DFT results

ferroelectric Pca2_1 Hf₀.₅Zr₀.₅O₂(001) film sandwiched between Ti-terminated TiN(111) electrodes under short-circuit conditions, 8 cation planes thick, ordered alloy, rock-salt TiN strained to fit the film, abrupt single-domain model, polarization counted from cubic fluorite, with Al in place of the metal of the electrode's first plane at its top interface, polarized away from the top interface, planes counted from the interface that the polarization points away from by r2SCAN+rVV10 (remark: not checked against measurements; the film became distorted at an interface) => local cation–anion polar displacement normal to the interface at cation plane 2 0.26 angstrom, local cation–anion polar displacement normal to the interface at cation plane 3 0.27 angstrom, local cation–anion polar displacement normal to the interface at cation plane 4 0.27 angstrom, local cation–anion polar displacement normal to the interface at cation plane 5 0.27 angstrom, local cation–anion polar displacement normal to the interface at cation plane 6 0.27 angstrom, local cation–anion polar displacement normal to the interface at cation plane 7 0.18 angstrom